Compound; Symmetry; Method; Remark; Average electron effective mass [m0]
Al3PAsSb; No. 156; TASK; -; 0.35
GaPdHfLi; No. 216; SOGGA; -; 1.11
ZnN6; No. 5; optB88-vdW; doubtful; 1.52
ScHg2AgSe4; No. 121; PBEsol; -; 0.16
Ca2O2BrCl; C2/m; rVV10; doubtful; 1.34
BeHgMg2Te4; R3m; r²SCAN; -; 0.14
ZrGeS3Se; No. 36; LDA; -; 0.49
Al5PSb4; No. 160; optB86b-vdW; -; 0.14
TiCdLiNaO4; No. 82; PBEsol; -; 0.67
Sc2BrCl5; No. 1; rVV10; doubtful; 3.09
HfNa2Cs2Te4; No. 21; MS0; -; 1.35
Al5P4Sb; No. 82; rev-vdW-DF2; doubtful; 0.32
CaFeBiHfO6; R3; r²SCAN+rVV10; not the ground state; 2.89
BiIn2SbS2; No. 8; r²SCAN+rVV10; -; 0.17
CrSr2O2Cl2; No. 139; r²SCAN+rVV10; "not the ground state; doubtful"; 0.74
rubidium hexafluorophosphate (RbPF6); No. 12; PBEsol; -; 0.61
sodium alanate (NaAlH4); No. 63; LDA; -; 0.73
Li4CuPBrCl; Imm2; PBEsol; -; 0.55
calcium hexafluoroplumbate (CaPbF6); No. 148; PBEsol; doubtful: it relaxed to a cell whose proportions differ from the given one's by over 8%; 1.02
Pb5SSe4; I4/mmm; PBEsol; -; 0.13
SrPbSO6; P312; PBEsol; -; 0.43
Bi4As2TeSe3; Cm; HISS; doubtful; 0.23
MgBa2O2Cl2; No. 12; r²SCAN; -; 0.40
RhAcH6; No. 166; PBEsol+SOC; -; 0.48